Calculated properties

Pnma Mg2SiO4 (100)/C2/m Ga2O3 (100) heterostructure
functional: r2SCAN+rVV10 with HSE06 band edges
VBM of the film relative to the substrate: 0.194 eV
CBM of the film relative to the substrate: 2.81 eV

I4/mmm Ca4As2O(001) on P-3m1 ZrSe2(0001)
functional: r2SCAN+rVV10
W_sep: 0.624 J/m^2
shortest interatomic distance across the interface: 3.05 Å
interfacial dipole shift: -1.62 eV